| compound | system | method | remark | core-level Ti 2p3/2 binding energy (from the Fermi level, calibrated to one measured line) [eV] |
|---|---|---|---|---|
| clean (100) surface of TiN | surface Ti atom (bonded to 5 N, and to Si of the adsorbate; 0.1 Å below the adsorbate-free surface's top heavy atom; one of 2 alike) beside the adsorbed product of the step Si2Cl6 → SiCl3* + SiCl3* (SiCl3 = trichlorosilyl), surface coverage 0.86 nm⁻² | RPBE ΔSCF on r²SCAN+rVV10 geometries | its lab check passed, but had no case like this; its calibration, in a metal, may not carry over; the product may have lower forms | 454.75 |